Calculated properties

Crystal & Space group & System & Functional & Remark & Result \\
\hline
dissociative attachment process e + WBr₄ → Br + WBr₃⁻ in the gas phase & - & - & B2GP-PLYP-D3(BJ)//ωB97X-D3(BJ) & not checked against measurements & thermochemical threshold at 0 K 1.51 eV \\
cleavage of the Si–C bond in Si(OH)₃-C(SiH₃)₃ (model cluster for SiC or SiCO) by aqueous F⁻ & - & explicit solvation by 3 further H2O, 1 mol dm⁻³ etchant, by an associative mechanism & r2SCAN-D4/SMD//B3LYP-D4 & this method missed its lab check & free energy of the pre-reaction complex with respect to the isolated reactants at 25 °C -3.8 kJ/mol; G_rel of the 1st TS (forming Si–F bond, 25 °C, zero at separated reactants) 45.0 kJ/mol; free energy ΔG of the reaction intermediate referenced to infinitely separated reactants (adduct, 25 °C) 36.4 kJ/mol; Gibbs free energy of TS2 (Si–C bond cleavage with H transfer) relative to the separated reactants at 25 °C 66.6 kJ/mol; G_rel of the product complex (25 °C, reference: infinitely separated reactants) -55.6 kJ/mol \\
monoclinic HfO₂ & - & pair made of a H interstitial defect and a H interstitial defect (Hᵢ–Hᵢ), charge +1, spin 1/2, about C1 symmetry, nucleus: Hf with 7 O at 2.05 to 2.26 Å, 5.64 Å from the atom with the most spin & DFT-HSE06 & this charge is never the stable one & site spin magnetisation (Voronoi-cell integration) 0.009 electrons; atomic d spin population ρ_d (PAW sphere) 0.008 electrons \\
bare Co(0001) & - & reaction CoCp2 → C10H9Co* + H* (by C-H scission; CoCp2 = bis(cyclopentadienyl)cobalt) at a full inhibitor layer of acetylacetone (enol) (bound by Hacac → C5H7O2* + ½ H2; 2.7 per nm²), 1.47 nm² cell, gas at 10 Pa & transition-state theory on r2SCAN+rVV10 & not checked against measurements; its electronic state is in doubt; the inhibitors move aside, over an unknown barrier; with estimated vibrations & log10 of the net rate per site in s⁻¹ at 150 °C, ignoring competing reactions -27.9; log10 of the net rate per site in s⁻¹ at 250 °C, ignoring competing reactions -22.8; log10 of the net rate per site in s⁻¹ at 350 °C, ignoring competing reactions -19.4 \\
hydrogenated silicon nitride glass (SiN:H, H atomic fraction 20%) represented by Si₄₄N₆₂H₂₆ & - & reaction Si-N + H2O → Si-OH + H-N of one molecule with one Si-N bond, representative scissile bond of 1.8 Å, attacked Si center 4-fold coordinated by N, departing N 3-fold by Si, angled 113° and 140° from that bond & PBE0-D3(BJ) on r2SCAN+rVV10 geometries & the same calculation in r2SCAN+rVV10 missed its lab check on reaction energies; the glass is a bond-switching model; the attacked bond doesn't fully break; includes a lasting rearrangement of the glass & reaction energy relative to the gas-phase molecule and the pristine glass (negative = exothermic) 1.24 eV \\
α-cristobalite SiO₂(101) surface with 2.4 OSi(CH3)3 and 2.4 OH groups per nm² & - & O atom (in CH2O2; bonded to C, and to Si of the surface; accepting an H bond from O) of reacted HCOOH (turned into C2H5O2 (with CH3 from the slab, on Si)), at a coverage of 0.61/nm² & PBEsol ΔSCF on r2SCAN+rVV10 geometries & its lab check passed, but had no case like this; one of several forms of this termination; other products may be lower & binding energy E_b of the oxygen 1s level with respect to the vacuum level of the surface without adsorbates (calibrated to one measured line) 537.06 eV; O 1s BE shift from the substrate signal -0.16 eV \\
AlN(0001) with a mixed 3:1 NH₂:NH₃ termination, one group on every top Al atom & - & acetic acid adsorbed, 1.00 nm² slab cell, gas phase at 10 Pa & transition-state theory on rev-vdW-DF2//r2SCAN+rVV10 & not checked against measurements; the polar slab has an unscreened field & log₁₀ of the equilibrium fractional surface coverage of the undissociated molecule at 250 °C, reactions excluded -7.6 \\
N₂(ads) on Al₃Sc(111) with Al/Sc termination & - & - & rev-vdW-DF2 & this method missed its lab check & E_ads (negative if bound) -0.91 eV; E_f (vs. NH₃(g), H₂(g)) 0.77 eV \\
Pd2Be & I4/mmm & - & RPBE + Boltzmann transport with electron-phonon scattering & the same calculation in r2SCAN missed its lab check & phonon-limited electrical resistivity along a at 295 K 3.28 μΩ cm; ρ_c(295 K), phonon-limited 5.37 μΩ cm; phonon-limited resistivity 3/Tr(σ) at 295 K 3.77 μΩ cm; EMFP at 295 K (ρλ product / phonon-limited resistivity) 24.6 nm \\
amorphous mixed oxide of indium, gallium and zinc in the atomic proportions 1:2:1 & - & O atom (neighbours Ga at 2.00 Å (which has 5 O), Zn at 2.09 Å (4 O), Ga at 2.10 Å (5 O), In at 2.10 Å (5 O)), defect-free quenched configuration #1, spectral broadening 1 eV, measured ZnO peak used as the energy calibration standard & r2SCAN with half a core hole & such values missed their lab check; a learned potential made the glass & O K-edge absorption onset at a cross section of 0.25 Mb 531.64 eV; O K-edge XAS intensity-weighted average energy (IWAE, 528–548 eV) 538.92 eV; photon energy of the 1st of 2 absorption maxima at the oxygen K edge 534.2 eV; energy of the 2nd of 2 maxima in the oxygen K-edge X-ray absorption spectrum 540.9 eV \\
non-resonant production of the fragment ion pair Pd⁻ + CO⁺ by electron impact on gaseous Pd(CO) & - & - & B2GP-PLYP-D3(BJ)//ωB97X-D3(BJ) & not checked against measurements & thermochemical threshold at 0 K 15.55 eV \\
CCCHCO/Ru(101̄1) & - & - & rev-vdW-DF2 & - & shortest C-Ru distance (adsorbate C, surface Ru) 1.94 Å; shortest O-Ru distance (adsorbate O, surface Ru) 2.08 Å; longest carbon-carbon bond length in the adsorbate 1.44 Å; d(C–H) in the adsorbate 1.10 Å; d(C–O) in the adsorbate 1.30 Å \\
4H-SiC & - & Ba atom occupying a Si lattice site (Ba_Si), Wyckoff 2a site with 4 C neighbours, mean distance 1.88 Å, chemical potentials set to the elemental phases & DFT-HSE06 & not checked against measurements & formation energy for E_F in the middle of the band gap 9.27 eV; ground-state defect charge for E_F − E_V = E_g/2 -1 e; energy of formation for net charge +2 with the electron chemical potential at the VBM 7.79 eV; energy of formation for net charge +1 with the electron chemical potential at the VBM 8.32 eV; energy of formation for net charge 0 with the electron chemical potential at the VBM 9.40 eV; energy of formation for net charge -1 with the electron chemical potential at the VBM 10.84 eV \\
gaseous InMe3(PH3) & - & name: trimethyl(phosphine)indium & ωB97X-D3(BJ) & - & Hirshfeld charge of the indium atom 0.46 e; Hirshfeld charge on each CH3 ligand -0.23 e; net charge on coordinated phosphine from Hirshfeld population analysis 0.22 e \\
the gas-phase dissociative ionization e⁻ + ZnCl(NH2) → Zn(NH2) + Cl⁺ + 2 e⁻ & - & - & ωB97M-V//ωB97X-D3(BJ) & not checked against measurements & thermochemical threshold at 0 K 17.61 eV \\
Co(CH₂CHCH₂)(a) → Co(CH₂CHCH)(a) + H(a) on CoSi(100)-Co/Si & - & - & harmonic transition-state theory on optB88-vdW//rev-vdW-DF2 & the same calculation in rev-vdW-DF2 missed its lab check on barriers & base-10 logarithm of the forward reaction rate constant in s⁻¹ at 200 °C 5.7; base-10 logarithm of the forward reaction rate constant in s⁻¹ at 300 °C 6.9; base-10 logarithm of the forward reaction rate constant in s⁻¹ at 400 °C 7.8; log10 of the backward rate constant in site⁻¹ s⁻¹ at 300 °C and unit coverages 11.0 \\
SiF2 adsorbed on Si-terminated C54-TiSi2(111) precovered with 17.6 Si per nm² & - & 1.36 nm² cell & r2SCAN+rVV10//rev-vdW-DF2 & the same calculation in rev-vdW-DF2 missed its lab check on clean surfaces; the surface itself rearranges; the layer rearranges into a lower form than its reference; the layer has a lower arrangement that the search missed; the search may have missed a lower arrangement of the layer & E_ads (negative if bound) -2.85 eV; adsorption energy difference from the bare surface (positive if weaker) -0.85 eV \\
monoclinic HfO2(010) between TiN(001) electrodes & - & O atom (bonded to 3 Hf at 2.04 to 2.16 Å; 3.1 Å from the defect's centre; 4.4 Å into the monoclinic HfO2(010) from the electrode's outer plane) at N on O's site (2.1 Å into the monoclinic HfO2(010) from the electrode's outer plane) in a stack & LAK ΔSCF on r2SCAN geometries & atoms' shifts narrowly missed their lab check; one small model of the interface; the stack has a lower, rebuilt form; includes a wider rearrangement of the stack; atoms move off their sites; the shift's zero is unsure by a few tenths of an eV & O 1s binding energy minus its mean over atoms 3 to 5.5 Å from the metal in monoclinic HfO₂(010) without the defect 0.82 eV \\
NiSi & Pnma & single Ni self-diffusion hop by the vacancy mechanism, jump distance 2.69 Å, fractional displacement (-0.02, -0.5, -0.38) & PBEsol + a wind-force scattering model & the same calculation in r2SCAN missed its lab check; its sign is often wrong in transition metals & wind effective valence times resistivity, K, with the current parallel to the atomic jump (negative sign for a wind force along the electron flow) -184 μΩ cm \\
single HF molecule on a suspended graphene membrane with a nanopore left by one missing six-membered ring and 6 nitrogen atoms replacing the rim carbons & - & at the equilibrium physisorption geometry & r2SCAN+rVV10 & - & largest sheet-atom displacement 0.03 Å; total m_spin 0.00 μB \\
uncovered (110) face of molybdenum & - & band of the rock of NH2 bonded to two Mo (one mode per cell) at the reacting site after the step NH3 → NH2* + H* (NH3 dissociates at a bond to H), slab model with a cell area of 1.1 nm² & r2SCAN+rVV10 & such values missed their lab check in r2SCAN+rVV10; the product may have lower forms & harmonic vibrational frequency 631 cm-1; harmonic frequency of the deuterated isotopologue (D replacing H) 473 cm-1 \\
SiCl₃CH₃/W(110) & - & - & rev-vdW-DF2 & this method missed its lab check on binding energies & adsorption free energy in the harmonic approximation at 200 °C and 10 Pa 0.58 eV; adsorption free energy in the harmonic approximation at 300 °C and 10 Pa 0.82 eV; adsorption free energy in the harmonic approximation at 400 °C and 10 Pa 1.06 eV \\
CH₃C(C)CH₂(a) → CH₃C(C)CH(a) + H(a) on CoAl(110)-Al/Co & - & - & harmonic transition-state theory on RPBE//rev-vdW-DF2 & - & base-10 logarithm of the forward reaction rate constant in s⁻¹ at 200 °C 4.2; base-10 logarithm of the forward reaction rate constant in s⁻¹ at 300 °C 5.8; base-10 logarithm of the forward reaction rate constant in s⁻¹ at 400 °C 6.8; log10 of the backward rate constant in site⁻¹ s⁻¹ at 300 °C and unit coverages 5.4 \\
tetragonal (P42/nmc) HfO2 with Sc on 6.25% of the cation sites, compensating vacancies on 1.56% of the O sites and uncompensated vacancies on 1.56% of the O sites & - & stress-free, one quasi-random Hf30Sc2O62 cell & DFT-HSE06 & not checked against measurements; the tetragonal cell is distorted, and is tetragonal only on average & smallest of the three pseudocubic lattice parameters 5.063 Å; second-longest pseudocubic lattice parameter 5.094 Å; largest of the three pseudocubic cell lengths 5.166 Å \\